First-principles data

compound & system & functional & remark & ¹⁷O quadrupolar coupling constant C_Q [MHz] & EFG tensor asymmetry \\
\hline
amorphous InGaZnO$_{4}$ with a low mass density of 4.75 g cm⁻³ & O atom (bonded to 3 Ga; 2.94 Å from the defect) at an O vacancy holding one H (charge +1; as H on metal; the missing O was bonded to 1 Ga and 2 Zn; nearest metals Ga at 1.8 Å, Zn at 2.1 Å, Zn at 2.8 Å, In at 3.1 Å and Ga at 3.7 Å) & r²SCAN & such values missed their lab check; a learned potential made the glass & 5.35 & 0.87 \\